Simulation summary

| formula | space group | system | theory | result |
|---|---|---|---|---|
| Nb₂SC MAX phase | P6₃/mmc | tellurium incorporated on the sulfur sublattice, 1 out of 8 | DFT (LDA) | density of states within about 0.4 eV of the Fermi energy 0.457 states/eV per atom |
| Zr₃N₂ | R-3c | neutral boron interstitial, calculated in a cell of 30 atoms | DFT-r2SCAN | density of states within about 0.4 eV of the Fermi energy 0.405 states/eV per atom |
| B4AlSbP2As2 | Imm2 | - | DFT-r2SCAN | density of states within about 0.4 eV of the Fermi energy 0.112 states/eV per atom |
| Ba₃CaMg | Cmcm | neutral barium antisite on the calcium site, calculated in a cell of 30 atoms | DFT-PBEsol | density of states within about 0.4 eV of the Fermi energy 1.417 states/eV per atom |
| SrIrZnO₅ | C2/c | neutral iridium antisite on the zinc site, calculated in a cell of 32 atoms | DFT (LDA) | density of states within about 0.4 eV of the Fermi energy 0.631 states/eV per atom; spin polarisation of the electronic states near the Fermi level -2.69 %; total magnetization of the cell 0.858 Bohr magnetons; largest atomic spin magnetic moment 0.451 Bohr magnetons |
| AgSbSe3 | C2/m | neutral Sb vacancy, 30-atom cell | DFT-PBEsol | density of states within about 0.4 eV of the Fermi energy 0.461 states/eV per atom |
| V3Mo5N8 | P-3m1 | neutral Mo vacancy (site 2 of 3), 32-atom cell | DFT-HSE06 | density of states within about 0.4 eV of the Fermi energy 0.364 states/eV per atom |
| Ti₂IrGe₂ | P4/mnc | - | DFT-HSE06 | density of states within about 0.4 eV of the Fermi energy 0.474 states/eV per atom |